monoclinic CrIPo [C2/m] by r2SCAN+rVV10 => compression modulus 25 GPa